Simulation summary

Compound & Space group & Method & Average volume per atom [Å³/atom] \\
\hline
tetragonal Pd$_6$AuAg & P4/mmm & r²SCAN & 15.5 \\
orthorhombic LaSeCl & Pmmn & vdW-DF-C09 & 28.7 \\